DFT results

1. rhombohedral CrCl<sub>3</sub>, 2D form, 1-layer-thick film: r2SCAN+rVV10 cleaving energy 0.21 J m-2
2. HgVO<sub>3</sub> (space group No. 2), 2D form, thickness of 2 layers: r2SCAN+D3(BJ) cleaving energy 0.80 J m-2
3. In<sub>2</sub>Ga<sub>2</sub>Se<sub>3</sub>Te (space group No. 6), 2D form, thickness of 2 layers: r2SCAN+D3(BJ) cleaving energy 0.27 J m-2
4. CdI2-type HfS<sub>2</sub>, 2D form, thickness of 3 layers: PET-OMAD-S+D3(BJ) (machine-learned potential) cleaving energy 0.69 J m-2
5. WSTe (space group No. 160), 2D form, 1-layer-thick film: PBEsol+D3(BJ)+SOC cleaving energy 0.97 J m-2
6. UO<sub>2</sub>F<sub>2</sub> (space group No. 166), 2D form, thickness of 3 layers: CHGNet 0.3.0+D3(BJ) (machine-learned potential) cleaving energy 0.13 J m-2
7. TaNi<sub>2</sub>S<sub>3</sub> (space group No. 11), 2D form, thickness of 2 layers: r2SCAN+D3(BJ) cleaving energy 0.51 J m-2
8. Fe<sub>2</sub>NiTe<sub>2</sub> (space group No. 72), 2D form, thickness of 2 layers: rVV10 cleaving energy 0.52 J m-2